First-principles data

Compound & System & Functional & Remark & Result \\
\hline
intrinsic stacking fault on (1 1 1) with displacement vector 1/6[1 1 -2] in fcc Al & - & r2SCAN + Landauer transport & this method missed its lab check & resistance-area product 0.109 fΩ m²; mean electron reflectivity 13.3 %; areal Landauer conductance 1.214 ×10¹⁵ S/m² \\
the (30-32) twin boundary in WC-type MoP & - & LDA + Landauer transport & the same calculation in r2SCAN missed its lab check on pure metals' clean boundaries; its magnetic state is unsure & resistance-area product 2.46 fΩ m²; mean electron reflectivity 62.3 %; areal Landauer conductance 0.2530 ×10¹⁵ S/m² \\
the fcc Ir(111) / Os2Al3-type Ru2Al3(110) junction & listed from the bottom up, matched at 15:3 surface cells, strained by up to 2.1%, each crystal's close-packed rows turned from the last one's by 25° & PBEsol + Landauer transport & the same calculation in r2SCAN missed its lab check on sharp joins of pure metals; an idealized interface & resistance-area product 1.98 fΩ m²; average reflection probability R for electrons incident from the lower Ir side 83.9 %; R̄ for electrons incident from the upper Ru₂Al₃ 39.7 %; areal Landauer conductance 0.3122 ×10¹⁵ S/m² \\
the bcc W(110) / 11 atomic planes of Ta-terminated rock-salt TaN(111) / bcc W(110) junction & listed from the bottom up, matched at 6:5:6 surface cells, strained by up to 1.3%, each crystal's close-packed rows turned from the last one's by 19° then 19° & LAK + Landauer transport & the same calculation in r2SCAN missed its lab check on sharp joins of pure metals; an idealized interface & resistance-area product 3.84 fΩ m²; mean electron reflectivity 73.5 %; areal Landauer conductance 0.1912 ×10¹⁵ S/m² \\
the Σ5 (001) twist grain boundary in CsCl-type RhAl & - & PBEsol + Landauer transport & the same calculation in r2SCAN missed its lab check on pure metals' clean boundaries & resistance-area product 3.37 fΩ m²; mean electron reflectivity 61.8 %; areal Landauer conductance 0.1833 ×10¹⁵ S/m² \\
interface between two L1_2-Al₃Sc(111) slabs with 3.5 interfacial F atoms per nm² & listed from the bottom up, close-packed rows parallel, the two leads aligned & PBEsol + Landauer transport & the same calculation in r2SCAN missed its lab check on sharp joins of pure metals; an idealized interface & resistance-area product 1.89 fΩ m²; mean electron reflectivity 50.6 %; areal Landauer conductance 0.2672 ×10¹⁵ S/m² \\
IrAl (CsCl prototype) with Ir-for-Al substitution at the asymmetric (3 4̄ 0)/(2 1̄1 10) CSL boundary (Σ75, 52.2°) & lowest arrangement found, 2.98 antisite atoms per nm² & PBEsol + Landauer transport & the same calculation in r2SCAN missed its lab check on pure metals' clean boundaries; may not be converged & resistance-area product 7.79 fΩ m²; mean electron reflectivity 71.7 %; areal Landauer conductance 0.09209 ×10¹⁵ S/m² \\
hcp Ru(0001) / Lu-terminated C15 Al2Lu(111) junction & listed from the bottom up, matched at 4:1 surface cells, strained by up to 0.4%, close-packed rows parallel & LAK + Landauer transport & the same calculation in r2SCAN missed its lab check on sharp joins of pure metals; an idealized interface; may not be converged & resistance-area product 2.66 fΩ m²; average reflection probability R for electrons incident from the lower Ru side 84.6 %; R̄ for electrons incident from the upper Al₂Lu 51.5 %; areal Landauer conductance 0.2557 ×10¹⁵ S/m² \\
sigma-3 [11̄0] tilt boundary joining the (554̄) plane of one bcc W grain to the (1̄1̄8) plane of the other & - & PBEsol + Landauer transport & the same calculation in r2SCAN missed its lab check & resistance-area product 1.19 fΩ m²; average probability that an electron coming from the (554̄) grain is reflected 52.1 %; average probability that an electron coming from the (1̄1̄8) grain is reflected 53.7 %; areal Landauer conductance 0.4446 ×10¹⁵ S/m² \\
the L12 Al3Sc(111) / C11b WSi2(110) junction & listed from the bottom up, matched at 4:7 surface cells, strained by up to 2%, each crystal's close-packed rows turned from the last one's by 10° & PBEsol + SOC + Landauer transport & the same calculation in r2SCAN missed its lab check on sharp joins of pure metals; an idealized interface; sensitive to the cell, as the crystal has few channels & resistance-area product 7.42 fΩ m²; mean probability of reflection for electrons arriving from the underlying Al₃Sc 84.7 %; R̄ for electrons incident from the upper WSi₂ 38.2 %; areal Landauer conductance 0.08279 ×10¹⁵ S/m² \\
C11b WSi2(110) / about 10 Å of melt-quenched TiN / C11b WSi2(110) junction & mean of 3 small samples, listed from the bottom up, close-packed rows parallel & r2SCAN + Landauer transport & this method missed its lab check on sharp joins of pure metals; a learned potential made the glass; sensitive to the cell, as the crystal has few channels & resistance-area product 15.8 fΩ m² \\
(31-42) twin boundary in WC-type WC & - & PBEsol + Landauer transport & the same calculation in r2SCAN missed its lab check on pure metals' clean boundaries & resistance-area product 5.81 fΩ m²; mean electron reflectivity 64.1 %; areal Landauer conductance 0.1102 ×10¹⁵ S/m² \\
the asymmetric 90.0° tilt grain boundary about [110], (-1 1 0)/(0 0 -1) in bcc Mo & - & LAK + Landauer transport & the same calculation in r2SCAN missed its lab check & resistance-area product 1.29 fΩ m²; average probability that an electron coming from the (1̄ 1 0) grain is reflected 58.1 %; average probability that an electron coming from the (0 0 1̄) grain is reflected 61.4 %; areal Landauer conductance 0.4639 ×10¹⁵ S/m² \\
asymmetric grain boundary in MnP-type NiSi with boundary planes (1 0 1) and (5̄ 3̄ 1) and a misorientation angle of 111° & - & LAK + Landauer transport & the same calculation in r2SCAN missed its lab check on pure metals' clean boundaries; may not be converged & resistance-area product 1.78 fΩ m²; average probability that an electron coming from the (1 0 1) grain is reflected 52.0 %; average probability that an electron coming from the (5̄ 3̄ 1) grain is reflected 51.3 %; areal Landauer conductance 0.2900 ×10¹⁵ S/m² \\
Σ9(771)/(5̄5̄7)[11̄0] asymmetric tilt GB in fcc Au & - & PBEsol + Landauer transport & the same calculation in r2SCAN missed its lab check; a lower structure may exist; may depend on the cell's size & resistance-area product 0.368 fΩ m²; average probability that an electron coming from the (771) grain is reflected 26.5 %; average probability that an electron coming from the (5̄5̄7) grain is reflected 22.1 %; areal Landauer conductance 0.6605 ×10¹⁵ S/m² \\
asymmetric 43.2° grain boundary (5 -8 4)/(-10 -2 1) (Σ35) in fluorite NiSi2 & - & r2SCAN + Landauer transport & this method missed its lab check on pure metals' clean boundaries; a form of nearly equal energy has another resistance & resistance-area product 4.71 fΩ m²; average probability that an electron coming from the (5 8̄ 4) grain is reflected 72.8 %; average probability that an electron coming from the (1̄0 2̄ 1) grain is reflected 70.7 %; areal Landauer conductance 0.1524 ×10¹⁵ S/m² \\
(101̄1)[12̄10] symmetric tilt grain boundary of hcp Zr & - & PBEsol + Landauer transport & the same calculation in r2SCAN missed its lab check & resistance-area product 2.37 fΩ m²; mean electron reflectivity 56.3 %; areal Landauer conductance 0.2373 ×10¹⁵ S/m² \\
the Os2Al3-type Ru2Al3(110) / 4 atomic planes of hcp Ru(0001) / Os2Al3-type Ru2Al3(110) junction & listed from the bottom up, matched at 3:15:3 surface cells, strained by up to 2.3%, each crystal's close-packed rows turned from the last one's by 25° then 25° & PBEsol + Landauer transport & the same calculation in r2SCAN missed its lab check on sharp joins of pure metals; an idealized interface & resistance-area product 3.16 fΩ m²; mean electron reflectivity 62.2 %; areal Landauer conductance 0.1968 ×10¹⁵ S/m² \\
Σ9 (114)[1-10] symmetric tilt grain boundary in CsCl-type NiAl & - & LAK + Landauer transport & the same calculation in r2SCAN missed its lab check on pure metals' clean boundaries & resistance-area product 0.519 fΩ m²; mean electron reflectivity 34.1 %; areal Landauer conductance 0.6584 ×10¹⁵ S/m² \\
(104)[010] symmetric tilt grain boundary in C11b WSi₂ & - & r2SCAN + Landauer transport & this method missed its lab check on pure metals' clean boundaries; sensitive to the cell, as the crystal has few channels; may not be converged & resistance-area product 10.4 fΩ m²; mean electron reflectivity 61.7 %; areal Landauer conductance 0.05958 ×10¹⁵ S/m² \\
Σ89 (850)[001] symmetric tilt grain boundary in fcc Ir & - & PBEsol + SOC + Landauer transport & the same calculation in r2SCAN missed its lab check & resistance-area product 0.536 fΩ m²; mean electron reflectivity 51.1 %; areal Landauer conductance 0.9525 ×10¹⁵ S/m² \\
Σ29 (520)[001] symmetric tilt grain boundary in fcc Cu & - & LAK + Landauer transport & the same calculation in r2SCAN missed its lab check & resistance-area product 0.151 fΩ m²; mean electron reflectivity 14.8 %; areal Landauer conductance 0.9774 ×10¹⁵ S/m² \\
bcc-W(110)/C49-ZrSi₂(001) heterointerface & listed from the bottom up, matched at 12:3 surface cells, strained by up to 2.2%, each crystal's close-packed rows turned from the last one's by 17° & PBEsol + SOC + Landauer transport & the same calculation in r2SCAN missed its lab check on sharp joins of pure metals; an idealized interface; may not be converged & resistance-area product 3.75 fΩ m²; average reflection probability R for electrons incident from the lower W side 77.1 %; R̄ for electrons incident from the upper ZrSi₂ 55.1 %; areal Landauer conductance 0.1760 ×10¹⁵ S/m² \\
the fcc Cu(111) / 3 atomic planes of N-terminated rock-salt TiN(111) / fcc Cu(111) junction & listed from the bottom up, matched at 13:9:13 surface cells, strained by up to 1%, each crystal's close-packed rows turned from the last one's by 14° then 14°, the two leads aligned & r2SCAN + Landauer transport & this method missed its lab check on sharp joins of pure metals; an idealized interface & resistance-area product 2.14 fΩ m²; mean electron reflectivity 70.5 %; areal Landauer conductance 0.3290 ×10¹⁵ S/m² \\